First-principles data

Within PET-OMat-S (machine-learned potential), Ba₂PdSe (R3̄m) is found to have a bulk modulus of 30 GPa.